First-principles data

r²SCAN+D4 predicts that Ge2O3Cl2 (Ccc2) has a calculated band-gap energy of 4.37 eV.